## Cu2SiSe3 (space group Cc, #9)
PET-OMat-S (machine-learned potential) results
ΔEf: -0.3 eV atom⁻¹

## chalcopyrite CuInTe2
r2SCAN results
ΔEf: -0.4 eV atom⁻¹
observed: formation enthalpy -107.1 kJ/mol

## Sc4InGeC2 (space group P-6m2)
HSE06 results
ΔEf: -0.7 eV atom⁻¹

## W3NbC2N2 (space group Pmm2)
r2SCAN-L results
remark: doubtful: it includes the strain energy of another functional's geometry
ΔEf: -0.4 eV atom⁻¹

## Rh3ZnGa2 (space group P4/mmm)
HSE06 results
ΔEf: -0.9 eV atom⁻¹

## Li3MgSc4Pt4 (space group P-1)
r2SCAN results
ΔEf: -0.9 eV atom⁻¹

## YCuAu4 (space group R3m)
HSE06 results
remark: doubtful: it includes the strain energy of another functional's geometry
ΔEf: -0.5 eV atom⁻¹

## Y4PdZn (space group P4/mmm, #123)
LDA results
ΔEf: -0.4 eV atom⁻¹

## InBPSb (space group R3m, #160)
LDA results
ΔEf: 0.2 eV atom⁻¹

## SrPbHf2S4O2 (space group Imm2, #44)
PBEsol results
ΔEf: -2.0 eV atom⁻¹

## V3Ni2 (space group I4/mmm, #139)
LDA results
remark: doubtful: it includes the strain energy of another functional's geometry
ΔEf: -0.2 eV atom⁻¹

## KHSe (space group I4mm, #107)
LDA results
ΔEf: -0.7 eV atom⁻¹
observed: KHSe (R-3m): formation enthalpy -35.9 kcal/mol (298 K)

## Sr2LaCu (space group P4mm, #99)
r2SCAN results
ΔEf: 0.0 eV atom⁻¹

## W2TiSiC4 (space group P3m1)
LDA results
remark: doubtful: it includes the strain energy of another functional's geometry
ΔEf: 0.2 eV atom⁻¹

## TaWMo2As4 (space group Pmm2)
r2SCAN+D3(BJ)-ATM results
ΔEf: -0.3 eV atom⁻¹

## zinc-blende AlP (space group F-43m)
RPA@r2SCAN results
ΔEf: -0.8 eV atom⁻¹
observed: formation enthalpy -39.8 kcal/mol (298 K)

## CaYTiPt2 (space group I-4m2)
PBEsol results
ΔEf: -0.7 eV atom⁻¹

## RbBiS2 (space group R3m, #160)
r2SCAN results
ΔEf: -0.9 eV atom⁻¹

## YNiAl (space group P-62m, #189)
rev-vdW-DF2 results
ΔEf: -0.6 eV atom⁻¹

## AsSb3STe5 (space group R3m, #160)
HSE06 results
remark: doubtful: it includes the strain energy of another functional's geometry
ΔEf: -0.1 eV atom⁻¹

## Sr3Bi2S4Te2 (space group R-3m)
rVV10 results
ΔEf: -1.4 eV atom⁻¹

## Hf2PdPt5 (space group I4/mmm, #139)
rSCAN results
remark: doubtful: it includes the strain energy of another functional's geometry
ΔEf: -1.1 eV atom⁻¹

## TaNbW2BC (space group P1, #1)
PET-OMat-S (machine-learned potential) results
ΔEf: -0.3 eV atom⁻¹

## Mn2C (space group I4/mcm)
r2SCAN results
ΔEf: 0.3 eV atom⁻¹

## ordered GaP0.5As0.25Sb0.25 (space group P3m1, #156)
PET-OMat-S (machine-learned potential) results
ΔEf: -0.3 eV atom⁻¹

## TiAu2Ga (space group P6_3/mmc, #194)
r2SCAN results
ΔEf: -0.3 eV atom⁻¹

## TiAgF6 (space group P-1, #2)
LDA results
remark: doubtful: it includes the strain energy of another functional's geometry
ΔEf: -2.7 eV atom⁻¹

## ordered Mg0.5Cd0.25Zn0.25O (space group P-42m, #111)
PBEsol results
ΔEf: -2.0 eV atom⁻¹

## La6Te4SO (space group C2/m)
r2SCAN results
ΔEf: -2.0 eV atom⁻¹

## BaV2P2 (space group I4/mmm, #139)
AM05 results
ΔEf: -0.9 eV atom⁻¹

## BaBi2Te4 (space group R-3m)
rVV10 results
ΔEf: -0.6 eV atom⁻¹

## W2VMoC4 (space group R3m)
WC results
remark: doubtful: it includes the strain energy of another functional's geometry
ΔEf: 0.0 eV atom⁻¹